Computed values

Calculations on MoB (I41/amd) (+2% uniaxial strain along [001]) with r²SCAN yield a computed band gap of 0.00 eV. In experiments on unstrained MoB (α, I41/amd), the band gap is 0 eV (metallic, no gap).
Calculations on HgMgSe₃Zn (P6₃mc) (under 6 GPa) with PBEsol yield a CBM effective mass of 0.07 m₀.
Calculations on FeSnU (P6̄2m) with PBEsol (remark: doubtful) yield a total magnetic moment per atom of 0.37 μB/atom.
With LDA, we obtain for MnP-type molybdenum monoarsenide (Pnma) ((001) plane strained biaxially by +1%) a density of states within about 0.2 eV of the Fermi energy of 0.609 states/eV per atom.
Calculations on NbCr3C4 (Pm-3m) (-3% biaxial strain in the (001) plane, other dimensions held) with SCAN+rVV10 yield a density of states within about 0.2 eV of the Fermi energy of 0.569 states/eV per atom, a spin polarization around the Fermi energy of 71.48 % and a maximum local spin moment of 2.263 Bohr magnetons.
With PET-MAD-S 1.6 (machine-learned potential), we obtain for Mo₂O₄Zn (Fd3̄m) (+0.75% [110] uniaxial strain) an average volume per atom of 11.1 Å3/atom.
With HSE06, we obtain for Fe₅NiPt₄ (P4/mmm) (+1.5% [001] uniaxial strain) (remark: doubtful: the cell isn't fully relaxed) an average volume per atom of 13.7 Å3/atom.
With r²SCAN, we obtain for Ti2Cu3 (I4/mmm) (-1% biaxial strain in the (001) plane) (remark: doubtful) an elastic strain energy of 1.120 meV per atom and a ⟨σ_∥⟩ (tension positive) of -1.442 GPa.
With rVV10, we obtain for Hf₅In₃ (Cmmm) (remark: doubtful: it includes the strain energy of another functional's geometry) a formation enthalpy of -0.06 eV/atom.
Calculations on Ru₄Ti₅W (P4/mmm) (under 2 GPa) with r²SCAN yield a relative change in volume ΔV/V_0 of -0.874 %.
With optB86b-vdW, we obtain for C2H6N10O2 (P-1) (+1% biaxial strain in the (001) plane) (remark: doubtful) a m_h* (harmonic average over directions) of 5.506 m₀.
Calculations on H₂O₅V₂ (C2/m) ((001) plane strained biaxially by +2.4%) with OFR2 yield a density of states within about 0.2 eV of the Fermi energy of 0.311 states/eV per atom, a spin polarization around the Fermi energy of 100 % and a maximum local spin moment of 1.036 Bohr magnetons.